DFT results

r2SCAN on HSE06 geometries gives v_Si in β-Si3N4 (charge -1, spin 1/2, about C1 symmetry, nucleus: N with 2 Si at 1.63 Å, 3.18 Å from the atom with the most spin) a ¹⁴N NQCC of 0.76 MHz and a N↑ − N↓ in the atom's Voronoi cell of 0.049 electrons.
r2SCAN on HSE06 geometries gives Na_Ga in hexagonal GaN (charge -1, spin 1/2, about Cs symmetry, nucleus: N with 4 Ga at 1.94 to 1.96 Å, 2.93 Å from the atom with the most spin, mean of 2 alike) a ¹⁴N NQCC of 0.16 MHz and a N↑ − N↓ in the atom's Voronoi cell of 0.051 electrons.
r2SCAN on HSE06 geometries predicts that the v_Si-v_O associate in Si2N2O [Cmc21, no. 36] (charge 0, spin 1, about C1 symmetry, nucleus: N with 2 Si at 1.70 to 1.71 Å, 3.0 Å from the atom with the most spin) (remark: the ground state is unsure) has a ¹⁴N NQCC of 4.23 MHz and a N↑ − N↓ in the atom's Voronoi cell of 0.720 electrons.
hybrid DFT (HSE06) predicts that Al_N in wurtzite AlN (charge -1, spin 1/2, about Cs symmetry, nucleus: N with 4 Al at 1.85 to 1.93 Å, 3.33 Å from the atom with the most spin, mean of 2 alike) (remark: the sign means little, as η is near 1) has a ¹⁴N NQCC of -0.51 MHz and a η_EFG of 0.94.